Simulation summary

formula  symmetry  method  result
Ga2Ir2NiCoTi2  P-4m2, #115  DFT-r2SCAN  elastic tensor component C11 336 GPa; elastic tensor component C12 105 GPa; elastic tensor component C13 193 GPa; elastic tensor component C33 249 GPa; elastic tensor component C44 115 GPa; elastic tensor component C66 25.7 GPa
Mn3Sc2Si  P6_3/mmc, #194  DFT-r2SCAN  elastic tensor component C11 171 GPa; elastic tensor component C12 24.0 GPa; elastic tensor component C13 31.9 GPa; elastic tensor component C33 187 GPa; elastic tensor component C44 68.1 GPa
FeMn2BaSi2O9  C2, #5  r2SCAN+U  elastic tensor component C46 -12.2 GPa
GeSeS  P2_1/c, #14  r2SCAN+rVV10  elastic tensor component C44 21.6 GPa; elastic tensor component C55 5.1 GPa; elastic tensor component C66 11.4 GPa; elastic tensor component C15 3.8 GPa; elastic tensor component C25 -4.0 GPa; elastic tensor component C35 -5.9 GPa
La3GeS2  Immm, #71  r2SCAN+rVV10  elastic tensor component C44 27.1 GPa; elastic tensor component C55 77.5 GPa; elastic tensor component C66 31.1 GPa
V2Ta2TiB6  Cmmm, #65  DFT-r2SCAN  elastic tensor component C11 632 GPa; elastic tensor component C12 100 GPa; elastic tensor component C13 147 GPa; elastic tensor component C22 623 GPa; elastic tensor component C23 155 GPa; elastic tensor component C33 502 GPa
GaInScCa  P4mm, #99  DFT-r2SCAN  elastic tensor component C11 72.2 GPa; elastic tensor component C12 42.9 GPa; elastic tensor component C13 47.8 GPa; elastic tensor component C33 71.5 GPa; elastic tensor component C44 49.8 GPa; elastic tensor component C66 55.1 GPa
Ca5Ag4  C2/m  DFT-r2SCAN  elastic tensor component C11 46.1 GPa; elastic tensor component C12 25.3 GPa; elastic tensor component C13 27.3 GPa; elastic tensor component C22 44.6 GPa; elastic tensor component C23 30.3 GPa; elastic tensor component C33 37.5 GPa
Cu2Sc2Ge4O13  P21/m  DFT-r2SCAN  elastic tensor component C44 40.0 GPa; elastic tensor component C55 55.0 GPa; elastic tensor component C66 36.3 GPa; elastic tensor component C15 8.3 GPa; elastic tensor component C25 16.2 GPa; elastic tensor component C35 4.9 GPa
InAgPdMg  F-43m, #216  DFT-r2SCAN  elastic tensor component C11 119 GPa; elastic tensor component C12 93.1 GPa; elastic tensor component C44 60.5 GPa
Nb2W3B2  C2/m  DFT-r2SCAN  elastic tensor component C44 167 GPa; elastic tensor component C55 194 GPa; elastic tensor component C66 187 GPa; elastic tensor component C15 -5.3 GPa; elastic tensor component C25 -12.1 GPa; elastic tensor component C35 11.8 GPa
Fe6YGe6  Cmcm, #63  DFT-r2SCAN  elastic tensor component C44 83.0 GPa; elastic tensor component C55 66.0 GPa; elastic tensor component C66 65.0 GPa